Compound	Space group	Case	Functional	Remark	Result
RuTiBa$_2$O$_6$	Amm2	+1.5% biaxial strain in the (001) plane	DFT-r2SCAN	-	spin polarisation of the electronic states near the Fermi level -84.48 %
O3-NaVS2	R-3m	-	DFT (LDA)	not the ground state; doubtful: the average over energy may be far from the value at the Fermi level itself, and can even change the other way	spin polarisation of the electronic states near the Fermi level 91.02 %
Cu$_3$MgO$_4$	P-43m	-	DFT-PBE	doubtful	spin polarisation of the electronic states near the Fermi level -43.68 %
Cu$_3$NbLi$_4$O$_8$	C2/m	+3% biaxial strain in the (001) plane	DFT-PBEsol	-	spin polarisation of the electronic states near the Fermi level -0.09 %; mean in-plane stress (negative in compression) 6.136 GPa
CrMg$_2$B$_6$	P6/mmm	-	WC	-	spin polarisation of the electronic states near the Fermi level 51.71 %; largest local spin magnetic moment μ$_{spin}$ 1.306 μB
Co$_3$Cu	R-3m	-	LDA (VWN)	-	spin polarisation of the electronic states near the Fermi level -67.27 %; largest local spin magnetic moment μ$_{spin}$ 1.671 μB
Mn$_3$VO$_8$	R-3m	+2.25% uniaxial strain along [11-20]	PBE+D3(BJ)	doubtful: the average over energy may be far from the value at the Fermi level itself, and can even change the other way	spin polarisation of the electronic states near the Fermi level 42.03 %
MgCo$_4$Ge	P-6m2	at 5 GPa	DFT-PBE	-	spin polarisation of the electronic states near the Fermi level -59.37 %; largest local spin magnetic moment μ$_{spin}$ 1.260 μB
Pb2BiVO6	P4/mmm	at 6 GPa	DFT-r2SCAN	not the ground state	spin polarisation of the electronic states near the Fermi level 59.83 %; largest local spin magnetic moment μ$_{spin}$ 0.827 μB
FeCo$_2$CSn	P4/mmm	+0.75% biaxial strain in the (001) plane	DFT-PBE	-	spin polarisation of the electronic states near the Fermi level -6.84 %; largest local spin magnetic moment μ$_{spin}$ 1.388 μB; strain energy 1.714 meV/atom; mean in-plane stress (negative in compression) 2.999 GPa
RuZrSr$_2$O$_6$	Amm2	at 2 GPa	DFT-r2SCAN	-	spin polarisation of the electronic states near the Fermi level -85.28 %
MnMg$_6$LiO$_8$	P4/mmm	-	DFT-PBEsol	doubtful: the average over energy may be far from the value at the Fermi level itself, and can even change the other way	spin polarisation of the electronic states near the Fermi level 46.47 %
NiFeInO$_4$	R3m	-	DFT-PBE	-	spin polarisation of the electronic states near the Fermi level -14.29 %
BaNdV2O5	P4/mmm	-	r2SCAN+rVV10	-	spin polarisation of the electronic states near the Fermi level 78.79 %; largest local spin magnetic moment μ$_{spin}$ 2.799 μB
cubic PbVO3	Pm-3m	-	DFT-PBE	doubtful	spin polarisation of the electronic states near the Fermi level 20.30 %; largest local spin magnetic moment μ$_{spin}$ 0.291 μB
GaFe$_2$InO$_6$	P-3m1	-1.5% biaxial strain in the (10-10) plane	DFT-PBE	-	spin polarisation of the electronic states near the Fermi level -80.29 %; largest local spin magnetic moment μ$_{spin}$ 2.355 μB; mean in-plane stress (negative in compression) 0.855 GPa